r2SCAN with spin–orbit coupling gives electrons as charge carriers in double perovskite LiLa2TaO6 a Seebeck coefficient at 900 K (doping 1e+18 per cm³) of -787 μV/K, a Seebeck coefficient at 900 K (doping 1e+19 per cm³) of -588 μV/K, a Seebeck coefficient at 900 K (doping 1e+20 per cm³) of -390 μV/K and a Seebeck coefficient at 900 K (doping 1e+21 per cm³) of -193 μV/K.
HSE06 with spin–orbit coupling gives electrons as charge carriers in triclinic Sr2WN3 (space group P-1, triclinic) a Seebeck coefficient at 900 K (doping 1e+18 per cm³) of -661 μV/K, a Seebeck coefficient at 900 K (doping 1e+19 per cm³) of -463 μV/K, a Seebeck coefficient at 900 K (doping 1e+20 per cm³) of -269 μV/K and a Seebeck coefficient at 900 K (doping 1e+21 per cm³) of -102 μV/K.
r2SCAN with spin–orbit coupling predicts that valence-band holes in monoclinic Ga7BN8 (space group Cm, monoclinic) has a Seebeck coefficient at 900 K (doping 1e+18 per cm³) of 778 μV/K, a Seebeck coefficient at 900 K (doping 1e+19 per cm³) of 580 μV/K, a Seebeck coefficient at 900 K (doping 1e+20 per cm³) of 383 μV/K and a Seebeck coefficient at 900 K (doping 1e+21 per cm³) of 194 μV/K.
HSE06 with spin–orbit coupling predicts that holes in CsNaTe (space group P4/nmm) has a Seebeck coefficient at 900 K (doping 1e+18 per cm³) of 674 μV/K, a Seebeck coefficient at 900 K (doping 1e+19 per cm³) of 476 μV/K, a Seebeck coefficient at 900 K (doping 1e+20 per cm³) of 286 μV/K and a Seebeck coefficient at 900 K (doping 1e+21 per cm³) of 143 μV/K.
HSE06 with spin–orbit coupling predicts that electrons as charge carriers in rhombohedral ZnTiF6 (zinc fluorotitanate) (space group R-3, rhombohedral) (remark: The electrons are so heavy that they may hop rather than move in bands, which the calculation assumes) has a Seebeck coefficient at 900 K (doping 1e+18 per cm³) of -912 μV/K, a Seebeck coefficient at 900 K (doping 1e+19 per cm³) of -714 μV/K, a Seebeck coefficient at 900 K (doping 1e+20 per cm³) of -516 μV/K and a Seebeck coefficient at 900 K (doping 1e+21 per cm³) of -316 μV/K.
HSE06 with spin–orbit coupling gives valence-band holes in orthorhombic Sc2GeS4 (space group Pnma, orthorhombic) a Seebeck coefficient at 900 K (doping 1e+18 per cm³) of 607 μV/K, a Seebeck coefficient at 900 K (doping 1e+19 per cm³) of 410 μV/K, a Seebeck coefficient at 900 K (doping 1e+20 per cm³) of 225 μV/K and a Seebeck coefficient at 900 K (doping 1e+21 per cm³) of 96 μV/K.
r2SCAN with spin–orbit coupling predicts that electrons as charge carriers in hexagonal mercury monoxide has a Seebeck coefficient at 900 K (doping 1e+18 per cm³) of -683 μV/K, a Seebeck coefficient at 900 K (doping 1e+19 per cm³) of -486 μV/K, a Seebeck coefficient at 900 K (doping 1e+20 per cm³) of -287 μV/K and a Seebeck coefficient at 900 K (doping 1e+21 per cm³) of -94 μV/K.
r2SCAN with spin–orbit coupling gives electrons as charge carriers in monoclinic Na2Cd(SO4)2 (sodium cadmium sulfate) (space group C2/c, monoclinic) a Seebeck coefficient at 900 K (doping 1e+18 per cm³) of -566 μV/K, a Seebeck coefficient at 900 K (doping 1e+19 per cm³) of -368 μV/K and a Seebeck coefficient at 900 K (doping 1e+20 per cm³) of -182 μV/K.
r2SCAN with spin–orbit coupling predicts that valence-band holes in monoclinic Pb(SeO3)2 (space group P2_1/c, monoclinic) has a Seebeck coefficient at 900 K (doping 1e+18 per cm³) of 762 μV/K, a Seebeck coefficient at 900 K (doping 1e+19 per cm³) of 564 μV/K, a Seebeck coefficient at 900 K (doping 1e+20 per cm³) of 366 μV/K and a Seebeck coefficient at 900 K (doping 1e+21 per cm³) of 177 μV/K.
r2SCAN with spin–orbit coupling gives electrons in ZnTiN2 (space group Pna21) a Seebeck coefficient at 900 K (doping 1e+18 per cm³) of -750 μV/K, a Seebeck coefficient at 900 K (doping 1e+19 per cm³) of -552 μV/K, a Seebeck coefficient at 900 K (doping 1e+20 per cm³) of -357 μV/K and a Seebeck coefficient at 900 K (doping 1e+21 per cm³) of -188 μV/K.
r2SCAN with spin–orbit coupling predicts that electrons as charge carriers in hexagonal InMo3Se3 (space group P6_3/m, hexagonal) (remark: The undoped crystal's own electrons and holes change the coefficient by 10 μV/K or more up to 10²⁰ per cm³ at 300 K, up to 10²⁰ at 600 K and up to 10²¹ at 900 K, and the second set's often at heavier doping and lower temperature too. Those values, of which some even have their sign reversed, hang on the overlap, and on giving electrons and holes the same relaxation time. r2SCAN can close a real gap. HSE06 gives these bands no gap) has a Seebeck coefficient at 900 K (doping 1e+18 per cm³) of -3 μV/K, a Seebeck coefficient at 900 K (doping 1e+19 per cm³) of -3 μV/K, a Seebeck coefficient at 900 K (doping 1e+20 per cm³) of -2 μV/K and a Seebeck coefficient at 900 K (doping 1e+21 per cm³) of -14 μV/K.
HSE06 with spin–orbit coupling predicts that valence-band holes in orthorhombic HfP2 (hafnium diphosphide) (space group Pnma, orthorhombic) has a Seebeck coefficient at 900 K (doping 1e+18 per cm³) of 0 μV/K, a Seebeck coefficient at 900 K (doping 1e+19 per cm³) of 1 μV/K, a Seebeck coefficient at 900 K (doping 1e+20 per cm³) of 3 μV/K and a Seebeck coefficient at 900 K (doping 1e+21 per cm³) of 19 μV/K.